Formula & Space group & System & Functional & Remark & Result \\
\hline
ZnMn2F6 & P42/mnm & (100) surface, ending in 3 F over ZnMn2, from the bulk band edges & r2SCAN+U & - & VBM depth below vacuum 7.24 eV \\
CdAlAsSe & R3m, no. 160 & As-site O (O$_\text{As}$), under the most favorable growth conditions for the defect & r2SCAN+rVV10 with HSE06 band edges & - & defect formation energy at the valence band maximum (q = +1) 2.21 eV; defect formation energy at the valence band maximum (q = 0) 3.43 eV; defect formation energy at the valence band maximum (q = -1) 4.35 eV \\
HZO (HfZrO$_{4}$) & Pc, no. 7 & F–W defect pair (F$_\text{O}$–W$_\text{Hf}$), alloy with ordered site occupancy & r2SCAN & some electrons of F_O–W_Hf(-2) may be the host's own; some electrons of W_Hf(-3) may be the host's own & binding energy for F$_\text{O}^{•}$ + W$_\text{Hf}$′′′ -> (F$_\text{O}$–W$_\text{Hf}$)′′ (positive = bound) 0.67 eV \\
wurtzite AlN & P63mc & C on N's site next to a vacancy of Al & HSE06 & C_N–v_Al can rearrange into a lower defect; v_Al can rearrange into a lower defect & binding energy for Fermi energy at mid-gap (positive = bound) 0.24 eV \\
Pt$_{2}$ZrAl & P6$_{3}$/mmc, no. 194 & (10-11) facet, terminated by a half layer of Al over Zr & r2SCAN & - & out-of-plane displacement of outer aluminum atoms (positive away from the slab centre) -0.17 Å \\
monoclinic zirconia & P2$_{1}$/c, no. 14 & Cl–Nb defect pair (Cl$_\text{O}$–Nb$_\text{Zr}$) & HSE06 & - & trap level E$_{t}$ − E$_{v}$ (-1/0) 5.00 eV; trap depth E$_{c}$ − E$_{t}$ (-1/0) 0.21 eV; trap level E$_{t}$ − E$_{v}$ (-2/-1) 5.08 eV; trap depth E$_{c}$ − E$_{t}$ (-2/-1) 0.13 eV \\
LaCr$_{2}$Al$_{20}$ & Fd-3m, no. 227 & (111) facet, terminated by La over 3 Al & r2SCAN & - & vacuum work function 3.35 eV \\
Bi1.5As0.5S3 & Pnma & random alloy & HSE06 & - & computed energy gap including spin-orbit interaction 1.66 eV; computed minimum vertical gap between the valence and conduction bands 2.21 eV \\
Y$_{3}$ScO$_{6}$ & Cmc2$_{1}$, no. 36 & O self-interstitial (O$_\text{i}$) & r2SCAN with HSE06 band edges & - & PL FWHM (300 K, electron capture, initial charge -1) 0.80 eV \\
CuGa$_{2}$AsTe$_{2}$ & I-4m2, no. 119 & (100) facet, terminated by CuGa$_{2}$AsTe$_{2}$ over CuGa$_{2}$AsTe$_{2}$, from the bulk band edges & HSE06 & - & VBM depth below vacuum 4.92 eV \\
dicalcium aluminate (Ca$_{2}$Al$_{2}$O$_{5}$) & Fmmm, no. 69 & Al-site Mg (Mg$_\text{Al}$), 8g (0.32, 0, 0), in the defect's most favourable growth limit & r2SCAN with HSE06 band edges & further charges may be stable & formation energy with the Fermi level at midgap -0.37 eV \\
SrCa$_{2}$P$_{2}$ & P-3m1, no. 164 & Ca-site Li (Li$_\text{Ca}$) & r2SCAN+rVV10 with HSE06 band edges & - & number of unpaired electrons in the +3 charge state 0.00; number of unpaired electrons in the 0 charge state 1; number of unpaired electrons in the -1 charge state 0.00 \\